First-principles data

Task: estimate the DD-PBE0 on HSE06 geometries result for F_{As} in GaAs (charge +1, spin 1/2, about Cs symmetry, nucleus: As with 4 Ga at 2.45 to 2.48 Å, 2.48 Å from the atom with the most spin) (remark: this charge is never the stable one).
Answer: ⁷⁵As nuclear quadrupole coupling constant 20.4 MHz and Voronoi atomic spin population ρ 0.038 electrons